a free-standing (101) film of 12 cation layers cut from polar orthorhombic (Pca21) ZrO2 (polar axis c, 1×2 cell, with 1 × (O²⁻ added on the positive face and O²⁻ taken off on the negative face) per 74 Å² cell) was studied in PBEsol on r2SCAN+rVV10 geometries (remark: not checked against measurements; rough, as the bare film leaves this phase), where its energy change from the bare film (per pair of charges put on the faces, negative if favorable) equals 0.680 eV.
Within PBEsol on r2SCAN+rVV10 geometries, a free-standing (011) film of 8 cation layers cut from polar orthorhombic (Pca21) Hf0.5Zr0.5O2 (polar axis c, Hf and Zr in alternate planes, 1×2 cell, with 1 × (F⁻ added on the positive face and O replaced by F on the negative face) per 75 Å² cell) (remark: not checked against measurements; includes the effect of the field from its faces' net charge; the bare film is only metastable) is found to have an energy change from the bare film (per pair of charges put on the faces, taking up HF and giving off H2O, negative if favorable) of -4.240 eV.
an antipolar o-HfO$_{2}$ (001) film (Pbca, freestanding, 6 cation layers thick) (top and bottom surfaces each with 2 O swapped for as many NH per 52 Å², Miller indices of the 10.0 × 5.2 × 5.0 Å cell) was studied in r2SCAN+rVV10 (remark: not checked against measurements; the bare film is only metastable), where its energy change from the bare film (per O replaced by NH, taking up NH3 and giving off H2O, negative if favorable) equals 0.665 eV.